DFT results

Ag diffusion along the Σ9 (221)[1-10] STGB in fcc Au was studied in r²SCAN (remark: this method missed its lab check; may depend on the cell's width), where its activation energy in the easiest direction minus the bulk's equals -0.16 eV and its activation energy in the easiest direction minus the bulk's, plus the segregation energy equals -0.19 eV.